First-principles data

Ti4CuZnN2 in P-6m2; r²SCAN; optical absorption per unit volume of a small spherical particle in water between 400 and 700 nm 15 μm²/μm³; optical absorption per unit volume of a small spherical particle in water between 700 and 1350 nm 6.0 μm²/μm³
intermetallic Pd3AuSn in #15; r²SCAN; electric field gradient Vzz at Sn -5.63 ×10²¹ V/m²; ηQ(Sn) 0.98
C26H22N4O4 in #2; r²SCAN+rVV10; energy separation ΔE to the next valence band 0.22 eV
Ni5Ga2Te4 (nickel gallium telluride) in #164; r²SCAN+rVV10; imaginary part of the interband dielectric function at 3 eV 15; imaginary part of the interband dielectric function at 5 eV 6.7
Zn3Fe2O7 (zinc iron oxide) in #36; r²SCAN+U; energy above hull (E_hull) 116 meV atom⁻¹; mass density 5.87 g/cm3
Y2Ni3RhAs4 in P-4m2; r²SCAN; elastic shear modulus 44.2 GPa; Young's modulus E 120 GPa; negative ratio of transverse to axial strain 0.36; mass density 7.69 g/cm3; bulk modulus (K) 138 GPa; elastic anisotropy (universal index) 0.25
Rb2CrCl4 (rubidium chromium chloride) in #139; r²SCAN+U+rVV10; daylight transmission at 10 nm thickness 99 %; spectral width of the hyperbolic regime 0.30 eV; avg. Im ε_inter for λ from 800 to 2500 nm 1.4
Tl2Cu5Cm3S8 in Cm; r²SCAN; M_tot 0.00 μB per formula unit
Ta4SiP in P4/mcc; r²SCAN; atomic volume 15.7 A^3/atom
Y4GeSbTe2 in #10; r²SCAN+rVV10; C44 56.4 GPa; C55 53.9 GPa; C66 44.0 GPa; C15 -16.9 GPa; C25 19.0 GPa; C35 0.6 GPa
Cs3Rb(O2)4 in I-42m; r²SCAN+rVV10; nearest-neighbour spacing d(O–O) 1.33 Å; dNN(Rb–O) 2.84 Å; dNN(Cs–O) 2.98 Å
La2Au4SnSb (lanthanum gold tin antimonide) in #164; r²SCAN; number of electrons in occupied 5p states per Sb atom 3.7; occupied Sb 5p band centre relative to EF -2.93 eV
C8H4N4O2Pb in #20; r²SCAN+rVV10; average electron effective mass 14.00 m_0
La2AuAs2O in #12; HSE; calculated smallest direct gap 0.37 eV; calculated Eg (with SOC) 0.27 eV; calculated minimum direct band gap with spin-orbit coupling 0.40 eV
intermetallic La2AgAl in #123; r²SCAN; La 5d contribution to N(EF) in states per eV per La atom 1.07; La 4f contribution to N(EF) in states per eV per La atom 0.096; Ag 4d contribution to N(EF) in states per eV per Ag atom 0.074; Al 3p contribution to N(EF) in states per eV per Al atom 0.46
La17Al4V9N33 in F-43m; r²SCAN; dNN(V–N) 1.73 Å; dNN(Al–N) 1.88 Å; dNN(La–N) 2.56 Å